Simulation summary

We ran HSE06 on r2SCAN geometries on Ga_Si at the C-core 30° Shockley partial in the basal plane of SiC (No. 186) (4H polytype, Burgers vector 1/3⟨1-100⟩, line along ⟨11-20⟩, glide plane (0001), core structure: glide set, with its core atoms paired along the line, one defect per 12.3 Å of line) (remark: not checked against measurements) and found that its stable q (core site, E$_{F}$ − E$_{V}$ = E$_{g}$/2) is -1 e, its lowest-formation-energy charge state in the bulk crystal, E$_{F}$ at midgap is -1 e, its charge transition level ε(0/-1) at the dislocation core, relative to the bulk VBM is 0.87 eV and its ε(0/-1) − E$_{VBM}$ in the bulk is 0.17 eV.

We ran DD-PBE0 on r2SCAN geometries on an interstitial Zn in organosilicate glass (SiCOH) with CH$_{2}$ making up a quarter of the inter-silicon bridges (Fermi level in the centre of the gap) (remark: not checked against measurements; the glass is a bond-switching model; no lower charge was tried) and found that its thermodynamically stable charge state is 0.00 e.

When interstitial K in amorphous La$_{2}$O$_{3}$ (Fermi level in the centre of the gap) is calculated with PBEsol on r2SCAN geometries (remark: not checked against measurements; a learned potential made the glass), the thermodynamically stable charge state is 1 e.

When an extra Sb atom in amorphous Al2O3 (Fermi level at mid-gap) is calculated with DD-PBE0 on r2SCAN geometries (remark: not checked against measurements; a learned potential made the glass), the thermodynamically stable charge state is 1 e.

We ran PBEsol on r2SCAN geometries on interstitial Cu in amorphous AlN (Fermi level in the centre of the gap) (remark: not checked against measurements; a learned potential made the glass) and found that its thermodynamically stable charge state is 1 e.

We ran HSE06 on r2SCAN geometries on an interstitial Cu solute atom in organically modified silicate glass (SiCOH) with two methyl groups to every three Si (Fermi level in the centre of the gap) (remark: not checked against measurements; the glass is a bond-switching model) and found that its thermodynamically stable charge state is 1 e.

When interstitial K in amorphous Nb$_{2}$O$_{5}$ (Fermi level in the centre of the gap) is calculated with DFT (r2SCAN) (remark: not checked against measurements; a learned potential made the glass), the thermodynamically stable charge state is 1 e.

When Si substituting for Al at an a-type threading edge dislocation (TED) in AlN (No. 186) (Burgers vector 1/3⟨11-20⟩, line along [0001], glide plane (1-100), core structure: 4 ring, one defect per 10.0 Å of line) is calculated with HSE06 on r2SCAN geometries (remark: not checked against measurements), the stable q (core site, E$_{F}$ − E$_{V}$ = E$_{g}$/2) is 1 e, the lowest-formation-energy charge state in the bulk crystal, E$_{F}$ at midgap is 1 e, the charge transition level ε(+1/0) at the dislocation core, relative to the bulk VBM is 3.38 eV and the charge transition level ε(0/-1) at the dislocation core, relative to the bulk VBM is 3.58 eV.

We ran DFT (r2SCAN) on an interstitial Zn atom in a-SiOₓ (x = 1.75) (Fermi level in the centre of the gap) (remark: not checked against measurements; the glass is a bond-switching model; no lower charge was tried) and found that its thermodynamically stable charge state is 0.00 e.

We ran HSE06 on r2SCAN geometries on an extra Mn atom in amorphous SiO2 (Fermi level at mid-gap) (remark: not checked against measurements; a learned potential made the glass) and found that its thermodynamically stable charge state is 2 e.

We ran DD-PBE0 on r2SCAN geometries on interstitial K in amorphous Al$_{3}$O$_{3}$N (Fermi level in the centre of the gap) (remark: not checked against measurements; a learned potential made the glass) and found that its thermodynamically stable charge state is 1 e.

We ran DD-PBE0 on r2SCAN geometries on a single Zn interstitial in amorphous sp² BN (Fermi level in the centre of the gap) (remark: not checked against measurements; the glass is a bond-switching model; no lower charge was tried) and found that its thermodynamically stable charge state is 0.00 e.

We ran DFT (r2SCAN) on interstitial Na in a-SiN:H with 20 at.% H (Fermi level in the centre of the gap) (remark: not checked against measurements; the glass is a bond-switching model; the guest binds to a flaw of the glass in some cells) and found that its thermodynamically stable charge state is 1 e.

We ran HSE06 on r2SCAN geometries on interstitial Al in amorphous HfO$_{2}$ (Fermi level in the centre of the gap) (remark: not checked against measurements; a learned potential made the glass) and found that its thermodynamically stable charge state is 3 e.

When one additional Li atom in normal-density a-SiO$_{2}$ (bond-switching model) (Fermi level in the centre of the gap) is calculated with HSE06 on r2SCAN geometries (remark: not checked against measurements; the glass is a bond-switching model), the thermodynamically stable charge state is 1 e.

When an interstitial Sb solute atom in organically modified silicate glass (SiCOH) with two methyl groups to every three Si (Fermi level in the centre of the gap) is calculated with DD-PBE0 on r2SCAN geometries (remark: not checked against measurements; the glass is a bond-switching model), the thermodynamically stable charge state is 0.00 e.

When an extra Li atom in hydrogenated amorphous silicon carbide (SiC:H) with 42% H (Fermi level at mid-gap) is calculated with r2SCAN+rVV10 on r2SCAN geometries (remark: not checked against measurements; the glass is a bond-switching model), the thermodynamically stable charge state is 1 e.

We ran HSE06 on r2SCAN geometries on interstitial Li in amorphous La$_{2}$O$_{3}$ (Fermi level in the centre of the gap) (remark: not checked against measurements; a learned potential made the glass) and found that its thermodynamically stable charge state is 1 e.

When interstitial Li in amorphous MgAl$_{2}$O$_{4}$ (Fermi level in the centre of the gap) is calculated with DD-PBE0 on r2SCAN geometries (remark: not checked against measurements; a learned potential made the glass), the thermodynamically stable charge state is 1 e.

When an extra Ca atom in organosilicate glass (SiCOH) with one methyl group to each Si (Fermi level at mid-gap) is calculated with r2SCAN+rVV10 on r2SCAN geometries (remark: not checked against measurements; the glass is a bond-switching model), the thermodynamically stable charge state is 2 e.

We ran HSE06 on r2SCAN geometries on substitutional O on the N site at a mixed-type threading dislocation with b = a + c in GaN (No. 186) (1/3⟨11-23⟩(1$\bar{1}$00) slip system, dislocation line along [0001], lowest-energy core configuration found, 1 defect per 10.4 Å of dislocation length) (remark: not checked against measurements) and found that its stable q (core site, E$_{F}$ − E$_{V}$ = E$_{g}$/2) is 1 e, its lowest-formation-energy charge state in the bulk crystal, E$_{F}$ at midgap is 1 e and its charge transition level ε(+1/-1) at the dislocation core, relative to the bulk VBM is 2.36 eV.

We ran HSE06 on r2SCAN geometries on interstitial Mo in amorphous Si$_{2}$N$_{2}$O (Fermi level in the centre of the gap) (remark: not checked against measurements; a learned potential made the glass; no lower charge was tried; the guest binds to a flaw of the glass in some cells) and found that its thermodynamically stable charge state is 0.00 e.

When an interstitial Li solute atom in organically modified silicate glass (SiCOH) with two methyl groups to every three Si (Fermi level in the centre of the gap) is calculated with HSE06 on r2SCAN geometries (remark: not checked against measurements; the glass is a bond-switching model), the thermodynamically stable charge state is 1 e.

We ran HSE06 on r2SCAN geometries on interstitial In in amorphous Si$_{2}$N$_{2}$O (Fermi level in the centre of the gap) (remark: not checked against measurements; a learned potential made the glass) and found that its thermodynamically stable charge state is 1 e.

When an extra Na atom in hydrogenated amorphous silicon carbide (SiC:H) with 42% H (Fermi level at mid-gap) is calculated with DD-PBE0 on r2SCAN geometries (remark: not checked against measurements; the glass is a bond-switching model), the thermodynamically stable charge state is 1 e.

When an extra Cd atom in organosilicate glass (SiCOH) with two methyl groups to three Si (Fermi level at mid-gap) is calculated with HSE06 on r2SCAN geometries (remark: not checked against measurements; the glass is a bond-switching model; no lower charge was tried), the thermodynamically stable charge state is 0.00 e.

We ran r2SCAN+rVV10 on r2SCAN geometries on interstitial Na in amorphous ZnSnO$_{3}$ (Fermi level in the centre of the gap) (remark: not checked against measurements; a learned potential made the glass) and found that its thermodynamically stable charge state is 1 e.

When an extra La atom in amorphous Al2O3 (Fermi level at mid-gap) is calculated with DFT (r2SCAN) (remark: not checked against measurements; a learned potential made the glass), the thermodynamically stable charge state is 3 e.

We ran DD-PBE0 on r2SCAN geometries on interstitial Cu in amorphous Hf$_{2}$Si$_{2}$O$_{5}$N$_{2}$ (Fermi level in the centre of the gap) (remark: not checked against measurements; a learned potential made the glass) and found that its thermodynamically stable charge state is 1 e.

When interstitial In in amorphous SiOCN containing 11% H (Fermi level in the centre of the gap) is calculated with PBEsol on r2SCAN geometries (remark: not checked against measurements; the glass is a bond-switching model), the thermodynamically stable charge state is 1 e.

When borosilicate glass with four B for every 15 Si, containing one interstitial Li atom (Fermi level in the centre of the gap) is calculated with HSE06 on r2SCAN geometries (remark: not checked against measurements; the glass is a bond-switching model), the thermodynamically stable charge state is 1 e.

When an interstitial Ir solute atom in organically modified silicate glass (SiCOH) with two methyl groups to every three Si (Fermi level in the centre of the gap) is calculated with DD-PBE0 on r2SCAN geometries (remark: not checked against measurements; the glass is a bond-switching model), the thermodynamically stable charge state is 1 e.